Computed values

DFT (LDA) predicts that AtBr$_{3}$ (space group Cmc2$_{1}$) has a heat of formation of -0.47 eV per atom.
PET-OMAD-S (machine-learned potential) gives Zn$_{6}$Cu$_{5}$ (space group Immm) a heat of formation of -0.08 eV per atom.
rVV10 predicts that Sn$_{2}$V$_{2}$S$_{3}$Se$_{5}$ (space group Cm) has a heat of formation of -0.54 eV per atom.
hybrid DFT (HSE06) gives K2Pb2Ge2O7 (space group P-3) a heat of formation of -1.62 eV per atom.
rev-vdW-DF2 predicts that Bi$_{3}$Ba (space group Pm$\bar{3}$m) (remark: doubtful: it includes the strain energy of another functional's geometry) has a heat of formation of -0.53 eV per atom.
AM05 gives Al$_{6}$NiCuRh$_{4}$ (space group C2/m) (remark: doubtful: it includes the strain energy of another functional's geometry) a heat of formation of -0.85 eV per atom.
DFT (r2SCAN) gives beta-Mg2P2O7 (space group C2/m) a heat of formation of -2.83 eV per atom.
vdW-DF-cx gives Rb5Cl4I (space group I4/mmm) (remark: doubtful: it includes the strain energy of another functional's geometry) a heat of formation of -2.02 eV per atom.
DFT (r2SCAN) predicts that Sn$_{5}$In$_{3}$Pd$_{6}$ (space group Cm) has a heat of formation of -0.44 eV per atom.
PET-OMAD-S (machine-learned potential) predicts that PtBaSi$_{3}$ (space group I4mm) has a heat of formation of -0.69 eV per atom.
DFT (r2SCAN) predicts that NiCo$_{2}$Fe$_{3}$Ge$_{3}$ (space group Amm2) has a heat of formation of -0.02 eV per atom.
r²SCAN+rVV10 predicts that MoOBr$_{3}$Cl (space group P1) has a heat of formation of -1.18 eV per atom.